Computed values

| crystal | case | method | remark | segregation energy relative to the middle of the film (negative = favorable) [eV per Y] |
|---|---|---|---|---|
| a free-standing (-111) film of 6 cation layers cut from monoclinic (P21/c) HfO2 | bare, doped with 2 Y for Hf and 1 O vacancy per 44 Å² cell, dopants in the outermost cation layer | PBEsol on r2SCAN+rVV10 geometries | the same calculation in r2SCAN+rVV10 missed its lab check | -1.124 |
| slab model of the monoclinic ZrO2 (001) surface (P21/c, free-standing, 6 cation layers) | 2×1 cell, bare, doped with 2 Y for Zr and 1 O vacancy per 54 Å² cell, dopants in the outermost cation layer | PBEsol on r2SCAN+rVV10 geometries | the same calculation in r2SCAN+rVV10 missed its lab check; the doped film is only metastable with the dopants in the middle | -0.496 |
| wurtzite GaN (10-10) slab model (space group P63mc, 6 cation layers, no substrate) | 2×1 cell, bare, doped with 1 Y for Ga per 33 Å² cell, dopants in the outermost cation layer | PBEsol on r2SCAN+rVV10 geometries | the same calculation in r2SCAN+rVV10 missed its lab check | -1.057 |
| slab model of the monoclinic Hf0.5Zr0.5O2 (001) surface (P21/c, free-standing, 6 cation layers) | Hf and Zr in alternate planes, 2×1 cell, bare, doped with 2 Y for Hf and 1 O vacancy per 53 Å² cell, dopants in the outermost cation layer at the face with the lower vacuum level before doping | r2SCAN on r2SCAN+rVV10 geometries | the same calculation in r2SCAN+rVV10 missed its lab check | -0.717 |